formula; symmetry; case; method; remark; energy of formation [eV]
UOs2Si2; C2/m, no. 12; V_Si (q = 0), 30-atom cell, chemical potentials of the pure elements; SOGGA; doubtful: it includes the strain energy of another functional's geometry; 3.92
Ge2Si5; Cm, no. 8; V_Ge (q = 0) (site 2 of 4), 42-atom simulation cell, Si-rich chemical potentials; DFT (LDA); doubtful: it includes the strain energy of another functional's geometry; 3.21
Cd5ZnS5Se; Cm, no. 8; Se_S (q = 0) (site 4 of 5), 36-atom cell, chemical potentials of the pure elements; hybrid DFT (HSE06); doubtful: it includes the strain energy of another functional's geometry; 0.06
Ti2FeCoSb2; P-4m2; neutral Fe-on-Sb antisite, 24-atom cell, from the pure elements; DFT (PBEsol); -; 2.39
Pb5Sn3Te8; Cmmm, no. 65; V_Te (q = 0) (site 1 of 5), 32-atom cell, chemical potentials of the pure elements; hybrid DFT (HSE06); doubtful: it includes the strain energy of another functional's geometry; 2.03
Ga5Al2As6Sb; R3m; neutral Ga vacancy (site 4 of 5), 42-atom cell, from the pure elements; DFT (PBEsol); doubtful: it relaxed to a cell whose proportions differ from the given one's by over 8%; 2.98
Pb4Sn3S4Se3; Cm, no. 8; V_Sn (q = 0) (site 3 of 3), 42-atom cell, chemical potentials of the pure elements; PET-OMAD-S (machine-learned potential); -; 0.78
ScPd5Si; P4/mmm, no. 123; V_Sc (q = 0), 28-atom cell, chemical potentials of the pure elements; DFT (PBEsol); -; 5.43
ScHfPt4In2; P-6m2, no. 187; V_Sc (q = 0), 32-atom cell, chemical potentials of the pure elements; hybrid DFT (HSE06); doubtful: it includes the strain energy of another functional's geometry; 4.76
SnGe13; P1; neutral Ge interstitial, 28-atom cell, Sn-rich; r2SCAN+rVV10; -; 3.91
Cd2HgZnTe4; Pm, no. 6; V_Te (q = 0) (next to 3 Cd and 1 Zn), 32-atom cell, chemical potentials of the pure elements; hybrid DFT (HSE06); doubtful: it includes the strain energy of another functional's geometry; 2.79
Cs2V5O13; I4mm; neutral Ne interstitial, 40-atom cell, from the pure elements; hybrid DFT (HSE06); doubtful: it includes the strain energy of another functional's geometry; 0.05
Cs2Au2SnS4; Fddd, no. 70; H_i (q = 0), 36-atom cell, chemical potentials of the pure elements; DFT (LDA); doubtful: it includes the strain energy of another functional's geometry; 0.69
Sr2Au4InGa3; P-4m2, no. 115; V_Au (q = 0) (site 3 of 3), 30-atom cell, chemical potentials of the pure elements; r2SCAN+SOC; doubtful: it includes the strain energy of another functional's geometry; 1.53
YMnGeO5; P-1, no. 2; Mn_Ge (q = 0), 32-atom cell, chemical potentials of the pure elements; DFT (r2SCAN); -; 0.61
ZrI2Cl; Amm2; neutral I-on-Cl antisite, 32-atom cell, from the pure elements; r2SCAN+D3(BJ)-ATM+SOC; doubtful: it includes the strain energy of another functional's geometry; 0.95